Simulation summary

Formula  Space group  Functional  Remark  Energy of mixing from LaCoO3 and LaFeO3 in the R-3c structure [meV/atom]
double perovskite La2FeCoO6  #148  r2SCAN  doubtful: the cell and its end members may not have kept one structure  -58.35